DFT results

PBEsol predicts that wurtzite Zn0.67Mg0.33O with Hf on 2.08% of the cation sites and compensating vacancies on 2.08% of the cation sites (stress-free, one quasi-random Zn30Mg16HfO48 cell) (remark: not checked against measurements) has a lattice constant a of 3.270 Å and a lattice constant c of 5.108 Å.

r²SCAN on r²SCAN+rVV10 geometries predicts that a B atom (bonded to 3 Cl, and to N of the surface) of intact adsorbed BCl3 on silicon (100) surface (2×1) whose dimers each carry one hydrogen atom and one NH2 group, with all the groups on the same side of the row (coverage 0.85 per nm²) has a Bader charge of B (ground state) of 2.10 e, a Bader charge of B (with the core hole, counting its charge) of 0.73 e and an adsorbate's gain of Bader electrons with the core hole (which overstates the charge transfer) of 0.60.

r²SCAN+rVV10//rev-vdW-DF2 gives the CH3CNHCH adsorbate on Ru(0001) (remark: the same calculation in rev-vdW-DF2 missed its lab check) a formation energy (against CH4(g), NH3(g) and H2(g)) of 2.88 eV.

ωB97M-V//ωB97X-D3(BJ) gives the gas-phase dissociation TeH(SiMe3)⁻ → Te(SiMe3)⁻ + H (remark: not checked against measurements; the ion is at best metastable) a dissociation energy at 0 K of 0.30 eV.

r²SCAN+rVV10 predicts that the reaction Ta-O + H2 → Ta-H + H-O of one molecule with one Ta-O bond in amorphous Ta2O5 (at one 2.02 Å bond picked as typical, with the attacked Ta bonded to 6 O, and the leaving O to 2 Ta at an angle of 167° to the bond) (remark: a learned potential made the glass; other bonds change too; reducing the cations instead may be far more favourable; the attacked bond doesn't fully break) has a zero-point correction to the reaction energy (from the free gas and the empty glass) of 0.25 eV.

harmonic transition-state theory on rev-vdW-DF2 predicts that the reaction TiNI* → TiN* + I* on N/Ti-terminated TiN(100) (remark: this method missed its lab check on barriers; no saddle was found on the path) has a log10 of the forward rate constant in s⁻¹ (200 °C) of 2.2, a log10 of the forward rate constant in s⁻¹ (300 °C) of 4.2, a log10 of the forward rate constant in s⁻¹ (400 °C) of 5.6 and a log10 of the backward rate constant in s⁻¹ (300 °C, per site at unit coverages) of 12.5.

BEEF-vdW on rev-vdW-DF2 geometries gives an ordered monolayer of the phosphonic acid C18H39O3P (R-PO(OH)2 → RPO3H* + ½ H2, R = octadecyl) on bare Ta(110) substrate (remark: not checked against measurements; a small difference, which magnifies errors) a reaction energy per added molecule (on going from 3.72 to 4.35 per nm², negative if favourable) of -4.4 eV and a reaction energy per added molecule (on going from 4.35 to 5.21 per nm², negative if favourable) of -1.6 eV.

HSE06 predicts that a defect pair of an O-site vacancy and a Nb atom occupying a Hf lattice site in monoclinic hafnium dioxide (on the O site with 4 Hf neighbours at a mean 2.20 Å, net spin 1 μB at charge -2 and 2 μB at charge -3, in a metastable form at charge -3) (remark: one charge would lose its carrier to a band) has a transition level above valence band (-2/-3) of 5.73 eV and a transition level below conduction band (-2/-3) of -0.01 eV.

HSE06 predicts that a La atom occupying a Hf lattice site in HZO (Pc, No. 7) (polar orthorhombic phase, Hf and Zr in alternate (001) planes, charge +1, spin 1, about C1 symmetry, nucleus: La with 8 O at 2.29 to 3.04 Å, part of the defect, 4.7 Å from the atom with the most spin) (remark: a lower, rearranged state exists; the defect's images may have set the spin's place; the isotropic part lacks core polarization) has a principal ¹³⁹La hyperfine value (smallest in size) of 36.6 MHz, a principal ¹³⁹La hyperfine value (middle in size) of 60.8 MHz and a principal ¹³⁹La hyperfine value (largest in size) of 114 MHz.

PBEsol ΔSCF on r²SCAN geometries predicts that a C atom occupying an O lattice site in β-gallia (C2/m, No. 12) (charge 0, on the O site with 3 Ga at 1.84 to 1.94 Å, atom: O with 1 C at 1.62 Å and 3 Ga at 1.97 to 2.19 Å, 1.6 Å from the defect) (remark: such values missed their lab check) has a core-level O 1s binding-energy shift (relative to the same site in the perfect crystal) of 1.64 eV and a core-level O 1s binding-energy shift (relative to the mean over O's sites in the perfect crystal) of 1.75 eV.

r²SCAN molecular dynamics gives one impact of a neutral 25 eV Ar atom on clean (111) surface of copper (incident along the normal, aimed at a point 0.1 Å from the middle of the widest gap between the top atoms, on a line that passes 1.36 Å from Cu at the top and 1.47 Å from Cu at the top, slab at 0 K) (remark: one trajectory, not a mean) a greatest depth of the Ar (below the host's highest atom, negative above it) of -0.15 Å, a closest approach of the projectile to any Cu atom of 1.63 Å and a greatest recoil energy of any of the slab's Cu atoms of 5.26 eV.

r²SCAN+rVV10 predicts that the reaction SiH3Cl(g) → SiH2Cl* + H* (dissociative adsorption) at neighbouring atoms of two dimers in one row (bare Ge and bare Ge) on clean Si(001)-2×1 (2.36 nm² cell) has a zero-point correction to the activation barrier (from the adsorbed state) of -0.04 eV, a zero-point correction to the transition-state energy (relative to the separated reactants) of -0.03 eV and a zero-point correction to the adsorption energy before reaction of 0.01 eV.

RPBE//rev-vdW-DF2 gives CH2CCHCCH2* → CH2CCHCCH* + H* on Al/Rh-terminated RhAl(110) (remark: the barrier may be far too high, as the path may not begin at the reactant's lowest pose) an activation barrier from the adsorbed reactant of 0.84 eV.

harmonic transition-state theory on RPBE//rev-vdW-DF2 gives surface decomposition of SiBr3I* to SiBr3* + I* on the Si termination of Mo3Si(110) (remark: DFT didn't follow the whole path; the reactant is unbound in this method, so this means little) a log10 of the forward rate constant in s⁻¹ (200 °C) of 11.6, a log10 of the forward rate constant in s⁻¹ (300 °C) of 11.8 and a log10 of the forward rate constant in s⁻¹ (400 °C) of 11.9.

RPBE gives Cu self-diffusion along the coincidence interface of Cu(111) with Si-terminated 3C-SiC(111) (matched at 13:9 surface cells, rotated by 13.9°, SiC strained by -1.4% and -1.4%) (remark: the same calculation in r2SCAN missed its lab check; an idealized interface) a migration barrier of the Cu vacancy (along [-101]) of 0.54 eV, a migration barrier of the Cu vacancy (along [1-21]) of 0.54 eV, a migration barrier of the Cu self-interstitial (along [-101]) of 0.51 eV and a migration barrier of the Cu self-interstitial (along [1-21]) of 0.51 eV.

PBEsol predicts that interstitial B in molybdenum disilicide (I4/mmm, No. 139) (remark: not checked against measurements; may not be converged with the cell's size) has a formation energy relative to that of B's most stable site (extreme Mo-rich limit, where a native defect costs no energy) of 2.17 eV, a formation energy relative to that of B's most stable site (extreme Si-rich limit, where a native defect costs no energy) of 0.00 eV and a formation energy relative to that of B's most stable site (chemical potentials midway between their two extremes) of 0.73 eV.

HSE06 on r²SCAN geometries gives a Zn atom (neighbours O at 1.87, 1.96, 2.01 and 2.07 Å; nearest metal Ga at 2.76 Å; 3.25 Å from the defect) at interstitial H (charge 0; as H on metal; nearest metals Zn at 1.8 Å, Zn at 1.9 Å, Zn at 3.0 Å, Ga at 3.2 Å and Zn at 3.3 Å) in gallium zinc oxide (amorphous, 1 Ga per 1 Zn) (remark: a learned potential made the glass; the structure isn't a minimum in HSE06; the isotropic part lacks core polarization; this form is never the stable one in HSE06) an isotropic ⁶⁷Zn hyperfine coupling of -4.1 MHz, a principal ⁶⁷Zn hyperfine value (smallest in size) of -3.4 MHz, a principal ⁶⁷Zn hyperfine value (middle in size) of -4.0 MHz and a principal ⁶⁷Zn hyperfine value (largest in size) of -5.0 MHz.

rev-vdW-DF2 gives a 5-layer stack of WS2 in AbA BcB CbC AcA CaC stacking (sites lettered from the bottom, anions in capitals) (remark: not checked against measurements) a valence band maximum relative to the vacuum above of -5.322 eV and a conduction band minimum relative to the vacuum above of -4.260 eV.

HSE06-D3(BJ)//r²SCAN+rVV10 with a CCSD(T) cluster correction gives the etch step (*Ge)3GeH + HF(g) + NH3(g) → (*Ge)3GeF + H2(g) + NH3(g) (HF replacing H, with NH3 as the proton's relay) on Ge(111), with one H on each top Ge atom (1.25 nm² cell) (remark: r2SCAN+rVV10 missed its lab check on barriers) an activation barrier (from the adsorbed state) of 1.64 eV, a transition-state energy (relative to the separated reactants) of 0.93 eV and a reverse barrier (from the adsorbed products) of 1.45 eV.

r²SCAN predicts that InGaZnO4 (R3m) doped with yttrium to 7.7×10²⁰ atoms/cm³ (6.25% of the gallium sites) (crystal with Ga and Zn in separate layers, periodic array of neutral dopants, at the undoped r2SCAN lattice, no spin-orbit coupling) (remark: not checked against measurements) has a dopant scattering potential for electrons (rms matrix element times cell volume, between states 0.60 Å⁻¹ apart and 1.09 eV from the band edge) of 47 eV Å³.

r²SCAN + spin-orbit coupling + Boltzmann transport with a constant mean free path predicts that Ag2 K1 (P63/mmc, No. 194) (r2SCAN structure) (remark: the same calculation in r2SCAN missed its lab check) has an ordinary weak-field Hall coefficient at 295 K (negative if electron-like) (field along a) of -0.897 ×10⁻¹⁰ m³/C, an ordinary weak-field Hall coefficient at 295 K (negative if electron-like) (field along c) of -4.48 ×10⁻¹⁰ m³/C and an ordinary weak-field Hall coefficient at 295 K (negative if electron-like) (averaged over directions) of -2.09 ×10⁻¹⁰ m³/C.

HSE06 on r²SCAN geometries gives an O atom (bonded to 1 In and 2 Ga; 3.08 Å from the defect) at an O vacancy (charge 0; the missing O was bonded to 1 In, 1 Ga and 2 Zn; nearest metals In at 1.5 Å, Ga at 1.8 Å, Zn at 1.8 Å, Zn at 2.8 Å and Ga at 3.7 Å) in amorphous In-Ga-Zn-O (In:Ga:Zn = 2:1:1) (remark: such values missed their lab check; a learned potential made the glass) a quadrupole coupling C_Q of ¹⁷O of 5.83 MHz.

harmonic transition-state theory on rev-vdW-DF2 predicts that the reaction CH2N* → CH2* + N* on Si-terminated C54-TiSi2(111) (remark: this method missed its lab check on barriers) has a log10 of the forward rate constant in s⁻¹ (200 °C) of 4.8, a log10 of the forward rate constant in s⁻¹ (300 °C) of 6.3, a log10 of the forward rate constant in s⁻¹ (400 °C) of 7.3 and a log10 of the backward rate constant in s⁻¹ (300 °C, per site at unit coverages) of -0.2.

r²SCAN gives a-SiOₓ with x = 1.5 and one extra Ru atom (charge -1, mean over cells' lowest sites) (remark: this method missed its lab check; the glass is a bond-switching model) a distance from Ru to its nearest atom of 2.13 Å.

HSE06-D3//r²SCAN+rVV10 gives InCp adsorbed on α-cristobalite SiO2(101) with 4.9 single silanols per nm² (coverage 0.61 per nm², intact) (remark: the same calculation in r2SCAN+rVV10 missed its lab check) an adsorption energy (negative if bound) of -0.68 eV.

r²SCAN ΔSCF on HSE06 geometries predicts that an O atom (bonded to 2 Si at 1.63 to 1.64 Å with an angle of 139°; 2.6 Å from the defect's centre; 1.4 Å into the amorphous Si4O5N2 from the interface) at an O vacancy (charge 0; 1.3 Å into the amorphous Si4O5N2 from the interface) in a stack of Si(001) with an overlayer of Si4O5N2 (remark: atoms' shifts narrowly missed their lab check; one small model of the interface) has a core-level O 1s binding-energy shift (relative to the mean line inside the amorphous Si4O5N2 without the defect) of -1.02 eV.

RPBE predicts that boron nitride (F-43m, No. 216) (in shear on (111) along [11-2], other stresses relaxed) has a true shear stress (at 21% shear strain) of 51.2 GPa, a true shear stress (at 24.5% shear strain) of 56.0 GPa, a true shear stress (at 28% shear strain) of 59.9 GPa, a true shear stress (at 31.5% shear strain) of 62.9 GPa, a true shear stress (at 33.2% shear strain) of 64.0 GPa and a true shear stress (at 34.1% shear strain) of 64.5 GPa.

PBEsol on rescaled r²SCAN geometries predicts that a freestanding NW (wire axis ∥ [10-10], D = 1.65 nm) of osmium (P63/mmc, No. 194) (72 atoms per repeat, 300 K, current along the wire) (remark: not checked against measurements; the k-mesh may miscount a channel) has a ballistic conductance of 12.7 G₀, a ballistic conductance per cross-sectional area of 0.465 ×10¹⁵ S/m², a ratio to the bulk's ballistic conductance per area of 0.409 and a ratio to the bulk's conductivity (at the same constant relaxation time) of 0.0965.

LAK ΔSCF on r²SCAN geometries predicts that a Hf atom (bonded to 6 O at 2.05 to 2.20 Å and 1 Mo at 3.52 Å; 2.7 Å into the monoclinic HfO2(010) from the electrode's outer plane) in a stack of metal-insulator-metal stack (monoclinic HfO2(010), Mo(110) electrodes, O excess of 5.6 atoms/nm²) (remark: atoms' shifts narrowly missed their lab check; one small model of the interface; a final state screened by an electron from the metal, up to 1 eV under the poorly screened one; the shift's zero is unsure by a few tenths of an eV; the frozen core made Hf's shifts 21% too large in test molecules) has a core-level Hf 4f binding-energy shift (relative to the mean line 3 to 5.5 Å from the metal in the monoclinic HfO2(010)) of -0.53 eV.

r²SCAN gives interstitial W in monoclinic ZrO2 (P21/c) a Bader charge of the W atom (defect charge 0) of 1.05 e.

PBE0-D3(BJ)//ωB97X-D3(BJ) predicts that the gas-phase dissociative electron attachment e⁻ + WOCl4(SMe2) → WCl4(SMe2) + O⁻ (remark: not checked against measurements) has a thermochemical threshold energy at 0 K of 4.15 eV.

r²SCAN (VASP) gives Cu_i at the (0001) double Shockley stacking fault (2SSF) of type (6,2) in silicon carbide (P63mc, No. 186) (4H polytype, Zhdanov numbers counted towards the Si face, charge +1) (remark: not checked against measurements; uncertain by about 0.01 eV from the potential step across the fault) a segregation energy (on the lowest site in or beside the fault, negative if bound, from the side of the polar fault on which the guest's energy is lower) of 0.009 eV.